DFT results

actinium molybdenum oxide AcMoO3 (R-3c, #167) by r²SCAN => D_calc 8.98 g/cm^3, E_coh per atom 6.32 eV atom⁻¹
potassium sodium aluminum fluoride K2NaAlF6 (Fm-3m, #225) by r²SCAN => D_calc 3.05 g/cm^3, formation energy with respect to competing phases -47 meV per atom, E_coh per atom 4.64 eV atom⁻¹ [lab value: density 2.99 g/cm³ (elpasolite, measured specific gravity)]
thallium cobalt chloride Tl3CoCl6 (P21/c, #14) by r2SCAN+U => D_calc 5.40 g/cm^3, formation energy with respect to competing phases 54 meV per atom, N(EF) 0.20 per eV per atom
potassium chromium chloride K2CrCl4 (P21/c, #14) by r2SCAN+U+rVV10 => D_calc 2.40 g/cm^3, formation energy with respect to competing phases 3 meV per atom
Dy-Pd-Tl compound DyPdTl (P-62m, #189) by PBE => D_calc 11.61 g/cm^3, formation energy with respect to competing phases 10 meV per atom, N(EF) 0.86 per eV per atom
lithium copper iron oxide LiCu4FeO8 (R3m, #160) by r²SCAN => D_calc 5.37 g/cm^3, formation energy with respect to competing phases 22 meV per atom, E_coh per atom 4.17 eV atom⁻¹
MoOBr3 (P42nm, #102) by r2SCAN+rVV10 => D_calc 4.61 g/cm^3, formation energy with respect to competing phases -33 meV per atom, E_coh per atom 3.74 eV atom⁻¹
Ni2TaTe2 (Pnma) by r2SCAN+rVV10 => D_calc 9.30 g/cm^3, formation energy with respect to competing phases 3 meV per atom, E_coh per atom 5.02 eV atom⁻¹, N(EF) 0.47 per eV per atom
calcium aluminum silicide CaAl2Si2 (P-3m1, #164) by r2SCAN+rVV10 => D_calc 2.39 g/cm^3, formation energy with respect to competing phases -63 meV per atom, N(EF) 0.10 per eV per atom
ilmenite-type AgBiO3 by r²SCAN => D_calc 8.23 g/cm^3, formation energy with respect to competing phases 61 meV per atom, E_coh per atom 3.40 eV atom⁻¹, N(EF) 0.15 per eV per atom [lab value: density 8.18 g/cm³ (ilmenite-type, 296 K, from unit cell, neutron powder diffraction)]
GeS2 (Pna21, #33) by r²SCAN => D_calc 3.16 g/cm^3, E_coh per atom 3.63 eV atom⁻¹ [lab value: GeS2 (phase not stated): cohesive energy 3.63 eV per atom (heats of formation); GeS2 (β (low-temperature form)): density 2.99 g/cm³]
Cs2ThI3Cl3 (P3, #143) by r²SCAN => D_calc 4.14 g/cm^3, E_coh per atom 3.71 eV atom⁻¹
yttrium magnesium nitride Y2Mg3N4 (P3m1, #156) by r²SCAN => D_calc 4.19 g/cm^3, formation energy with respect to competing phases 58 meV per atom, E_coh per atom 4.94 eV atom⁻¹
MgCo7 (Fm-3m) by r²SCAN => D_calc 7.92 g/cm^3, formation energy with respect to competing phases 131 meV per atom, E_coh per atom 4.22 eV atom⁻¹, N(EF) 0.84 per eV per atom
strontium platinum silicide SrPt5Si3 (Cmcm, #63) by r²SCAN => D_calc 12.15 g/cm^3, formation energy with respect to competing phases -8 meV per atom, E_coh per atom 5.80 eV atom⁻¹, N(EF) 0.33 per eV per atom
Th2Po (P4/nmm, #129) by r2SCAN+rVV10 => D_calc 11.59 g/cm^3, formation energy with respect to competing phases 222 meV per atom, E_coh per atom 5.45 eV atom⁻¹, N(EF) 1.21 per eV per atom
chromium fluoride Cr3F7 (P-1, #2) by r2SCAN+U => D_calc 3.53 g/cm^3
MnSbF8 (Pbam) by r2SCAN+U+rVV10 => D_calc 4.27 g/cm^3, formation energy with respect to competing phases 33 meV per atom
Au2In2Sn (P63/mmc) by r²SCAN => D_calc 10.54 g/cm^3, formation energy with respect to competing phases 9 meV per atom, E_coh per atom 3.21 eV atom⁻¹, N(EF) 0.35 per eV per atom
Mg6Ni3Zn (P63/mmc), no spin by r²SCAN => D_calc 3.87 g/cm^3, E_coh per atom 2.60 eV atom⁻¹, N(EF) 0.46 per eV per atom
CaEuNH (R-3m, #166) by r²SCAN => D_calc 5.21 g/cm^3, formation energy with respect to competing phases 10 meV per atom, E_coh per atom 3.78 eV atom⁻¹
sodium nickel manganese oxide Na2NiMnO4 (P2/c, #13) by r2SCAN+U => D_calc 4.61 g/cm^3, formation energy with respect to competing phases -35 meV per atom
barium chromium ruthenium arsenide Ba2Cr3RuAs4 (C2/m, #12) by r²SCAN => D_calc 6.14 g/cm^3, E_coh per atom 3.95 eV atom⁻¹, N(EF) 0.33 per eV per atom
sodium technetium oxide Na3TcO4 (Pmn21, #31) by r²SCAN => D_calc 3.36 g/cm^3, E_coh per atom 4.36 eV atom⁻¹